Computed values

Calculations on monoclinic VInP₂Cl₂ [Cm] with PBE+D3(BJ) yield a mean radius of the first coordination shell around the phosphorus site of 2.451 Å.
With rev-vdW-DF2, we obtain for monoclinic AlBP₂ [C2/m] a mean radius of the first coordination shell around the phosphorus site of 1.999 Å.
With DFT-r2SCAN, we obtain for monoclinic NbTaP₂O₁₀ [Pm] (remark: doubtful: the result may have an error that comes from the set-up or the analysis) a mean radius of the first coordination shell around the phosphorus site of 1.747 Å.
With DFT-PBEsol, we obtain for monoclinic Ga₃In₅P₈ [C2] a mean radius of the first coordination shell around the phosphorus site of 2.435 Å.